DFT results

We ran r²SCAN+rVV10 on intermetallic Ca5GaBi6 [C2/m] and found that its width of hyperbolic range is 1.07 eV and its mean interband ε2 from 800 to 2500 nm is 24.
We ran DFT (r2SCAN) on Am2BrF4 [R-3m] and found that its magnetisation is 1.25 T and its spin polarisation at Fermi level is 100 %.
When intermetallic MgPt2 [C2/m] is calculated with DFT (r2SCAN), the interband ε2 (3 eV) is 14 and the interband ε2 (5 eV) is 5.6.
We ran DFT (r2SCAN) on Zr2B (zirconium boride) [R-3m] and found that its shear modulus is 64.7 GPa, its Young's modulus is 165 GPa, its Poisson ratio is 0.28, its density is 6.28 g/cm³, its hydrostatic bulk modulus is 124 GPa and its universal anisotropy index is 1.6.